Computed values

Formula; Symmetry; Theory; Computed maximum gap around the Fermi energy [eV]; Computed E_LUMO − E_HOMO [eV]; Highest spin moment of any atom [μ_B]
ScBi₂FeO₆; R3; HSE; 3.388; 3.388; 4.199